DFT (r2SCAN) run on a-InGaZnO4, O atom (bonded to 1 In, 1 Ga and 1 Zn; 3.56 Å from the defect) at an O vacancy (charge 0; the missing O was bonded to 1 In and 3 Zn; nearest metals Zn at 1.6 Å, In at 1.7 Å, Zn at 1.8 Å, Zn at 2.8 Å and Zn at 3.3 Å) (remark: such values missed their lab check; a learned potential made the glass; includes a lasting rearrangement of the glass) finished: ¹⁷O QCC (C_Q) = -3.23 MHz, EFG tensor asymmetry = 0.85